Computed values

r²SCAN+rVV10 predicts that the reaction GeH3C4H9(g) → GeH2C4H9* + H* (dissociative adsorption) at two bonded surface atoms (bare Ge and bare Ge) on otherwise hydrogen-terminated Ge(110) surface (periodic surface cell, 1.36 nm²) has a Ge-Ge distance at the transition state (a bond that the reaction forms) of 3.02 Å, a H-Ge distance at the transition state (a bond that the reaction forms) of 1.67 Å, a Ge-H distance at the transition state (a bond that the reaction breaks) of 1.88 Å and a lower bound on the transition state's imaginary frequency of 228 cm-1.